{"formula": "CHCHCHCCH* → CHCHCCH* + CH* on the Si-terminated (10-11) surface of hexagonal MoSi2", "xc": "rev-vdW-DF2", "C-C distance in the transition state (breaking bond) [Å]": 1.96, "magnitude of the transition state's imaginary frequency (rigid slab) [cm-1]": 476, "net Bader charge on the adsorbate in the transition state [e]": -3.72, "zero-point correction to the forward barrier [eV]": -0.10}
{"formula": "ZrO2 with the monoclinic P21/c structure, Gd acceptors on 6.25% of the cation sublattice, O-site vacancies (1.56%) providing charge compensation", "case": "clamped to the polar phase's (111) plane at +2% biaxial strain, in its own lowest orientation, one quasi-random Zr30Gd2O63 cell", "xc": "GGA-PBEsol", "remark": "not checked against measurements", "energy relative to the polar Pca21 film [meV per formula unit]": -8.2}
{"formula": "OH-terminated amorphous SiO2 (4.1 OH nm⁻²)", "case": "(1,3-cyclohexadiene)(p-cymene)ruthenium adsorbed on a full inhibitor layer of bis(dimethylamino)dimethylsilane (bound by SiMe2(NMe2)2 + H* → SiC4H12N* + C2H7N; 2.1 per nm²), less one molecule per cell,, 1.45 nm² cell, gas at 10 Pa", "xc": "transition-state theory on r²SCAN+rVV10", "remark": "not checked against measurements; one patch of a glass that a learned potential made; the reference layer relaxed to a lower form; the slab has a lower form; with estimated vibrations", "log10 of the equilibrium fractional coverage by the intact molecule, ignoring reactions (250 °C)": -6.8}
{"formula": "HfO2 with the monoclinic P21/c structure and dual cation substitution by Sc (12.5%) and Ta (12.5%)", "case": "stress-free, one quasi-random Hf24Sc4Ta4O64 cell", "xc": "r²SCAN", "remark": "not checked against measurements", "mean optical permittivity": 4.67}
{"formula": "the bcc Mo(110) / 11 atomic planes of N-terminated rock-salt TiN(111) / bcc Mo(110) junction", "case": "listed from the bottom up, matched at 10:9:10 surface cells, strained by up to 0.9%, close-packed rows parallel", "xc": "r²SCAN", "remark": "this method missed its lab check; an idealized interface", "work of adhesion (between the TiN and the upper Mo) [J/m²]": 4.58}
{"formula": "reaction ZrCl4* + H* → ZrCl3* + HCl* on Si-terminated ZrSi2(021) (axes c < a < b)", "xc": "harmonic transition-state theory on rev-vdW-DF2", "remark": "this method missed its lab check on barriers; the saddle is mainly another motion than the bond's breaking", "log10 of the forward rate constant in s⁻¹ (200 °C, per site at unit coverages)": -1.9, "log10 of the forward rate constant in s⁻¹ (300 °C, per site at unit coverages)": 0.9, "log10 of the forward rate constant in s⁻¹ (400 °C, per site at unit coverages)": 2.8, "log10 of the backward rate constant in s⁻¹ (300 °C, per site at unit coverages)": 11.1}
{"formula": "a shorted capacitor of wurtzite Al0.67Sc0.33N (0001) between MoO2-ended SrMoO3(001) electrodes", "case": "8 cation planes thick, ordered alloy with zigzag chains of the rarer cation, cubic perovskite SrMoO3 strained to fit the film, single domain, polarity named as it started, planes counted from the interface that the polarization points away from", "xc": "r²SCAN+rVV10", "remark": "not checked against measurements; the film didn't stay uniform, so its phase and any polarization are only the starting ones; an electrode reconstructed; an interface reacted", "out-of-plane polar cation-anion offset in cation plane 1 [Å]": 0.63, "out-of-plane polar cation-anion offset in cation plane 2 [Å]": 0.46, "out-of-plane polar cation-anion offset in cation plane 3 [Å]": 0.45, "out-of-plane polar cation-anion offset in cation plane 4 [Å]": 0.44, "out-of-plane polar cation-anion offset in cation plane 5 [Å]": 0.45, "out-of-plane polar cation-anion offset in cation plane 6 [Å]": 0.45}
{"formula": "bare Ru(0001) surface", "case": "bis(acetylacetonato)dicarbonylruthenium adsorbed on a full inhibitor layer of (dimethylamino)trimethylsilane (bound by SiMe3(NMe2) → SiC5H14N* + ½ H2; 1.9 per nm²), 1.57 nm² cell", "xc": "transition-state theory on r²SCAN+rVV10", "remark": "not checked against measurements; the inhibitors move aside, over an unknown barrier; with estimated vibrations", "Arrhenius activation energy of molecular desorption (250 °C) [eV]": 1.62, "log10 of the prefactor of molecular desorption in s⁻¹ (250 °C)": 20.4, "log10 of the rate constant of molecular desorption in s⁻¹ (150 °C)": 1.1, "log10 of the rate constant of molecular desorption in s⁻¹ (250 °C)": 4.8, "log10 of the rate constant of molecular desorption in s⁻¹ (350 °C)": 7.3}
{"formula": "Al3Sc", "case": "A-type step on the (111) surface, L12 structure, unreconstructed, one layer high, from the vicinal (223) surface with terraces 11.6 Å wide, lowest-energy edge termination in PBEsol at midway chemical potentials, whose least coordinated atom is Sc with 7 neighbours, with 0.33 more Sc atoms per period than the crystal and its terraces would have, for the Sc atom with 10 neighbours within 3.46 Å", "xc": "GGA-PBEsol", "outward displacement from the bulk site (normal to the vicinal surface) [Å]": 0.08, "mean change in its bond lengths from the bulk [%]": 0.7, "centre of its occupied d states (relative to the Fermi level) [eV]": -1.46}
{"formula": "SiHI3 adsorbate on the Si termination of TiSi(210) (axis convention b < c < a)", "xc": "detailed balance with unit sticking on r²SCAN+rVV10//rev-vdW-DF2", "remark": "the same calculation in rev-vdW-DF2 missed its lab check on binding energies; an adsorbate has partly split; some starts fell apart, so it may be short-lived", "log10 of the desorption rate constant in s⁻¹ (200 °C)": -4.6, "log10 of the desorption rate constant in s⁻¹ (300 °C)": -0.9, "log10 of the desorption rate constant in s⁻¹ (400 °C)": 1.6}
{"formula": "tetragonal (P42/nmc) ZrO2 with Ba on 6.25% of the cation sites and compensating vacancies on 3.12% of the O sites", "case": "stress-free, one quasi-random Zr30Ba2O62 cell", "xc": "DFT-LDA", "remark": "the same calculation in r2SCAN+rVV10 missed its lab check; the tetragonal cell is distorted, and is tetragonal only on average", "mean static permittivity (at fixed strain)": 38.5, "lowest principal static permittivity (at fixed strain)": 28.8, "middle principal static permittivity (at fixed strain)": 40.5, "highest principal static permittivity (at fixed strain)": 46.1}
{"formula": "Zr", "sg": "P63/mmc, No. 194", "case": "glide on (10-10) with slip vector 1/3[-12-10], under 2% compressive biaxial strain in the plane", "xc": "r²SCAN", "slip vector length [Å]": 3.180}
{"formula": "amorphous InGaZnO_x (In/Ga/Zn molar ratio 2/2/1)", "case": "O atom (bonded to 2 In and 1 Ga; to 2 In, 1 Ga and 1 Zn without the defect; 3.74 Å from the defect) at interstitial H (charge +1; as a hydroxyl; nearest metals Ga at 2.3 Å, Ga at 2.4 Å, Ga at 2.6 Å, Zn at 2.7 Å and In at 2.7 Å)", "xc": "LAK on r²SCAN geometries", "remark": "such values missed their lab check; a learned potential made the glass; the sign means little, as η is near 1", "quadrupole coupling C_Q of ¹⁷O [MHz]": -4.05}
{"formula": "amorphous InGaZnO4 with 6.9 OH per nm²", "case": "C atom (bonded to 2 H, C and In; one of 3 alike) of intact adsorbed InEt3, coverage 0.86 per nm²", "xc": "r²SCAN ΔSCF on r²SCAN+rVV10 geometries", "remark": "not checked against measurements; one small patch, and a learned potential made the glass; the surface is metastable, as it has a lower form", "core-level C 1s binding-energy shift (relative to C bonded to 2 H, C and In in gaseous InEt3) [eV]": -1.16, "initial-state part of the C 1s shift (relative to C bonded to 2 H, C and In in gaseous InEt3) [eV]": -0.35, "final-state (screening) part of the C 1s shift (relative to C bonded to 2 H, C and In in gaseous InEt3) [eV]": -0.81}
{"formula": "unimolecular gas-phase decomposition of SeBr(NH2) to SeBr + NH2", "xc": "ωB97M-V//ωB97X-D3(BJ)", "remark": "not checked against measurements", "bond dissociation energy at 0 K [eV]": 2.51}
{"formula": "ScF3(s)", "sg": "Pm-3m", "case": "etch reaction ScF3(s) + 2 HBr(g) → ScFBr2(g) + 2 HF(g)", "xc": "RPBE//r²SCAN+rVV10", "remark": "only r2SCAN+rVV10 has a lab check's verdict", "overall reaction energy per atom removed [eV]": 2.74}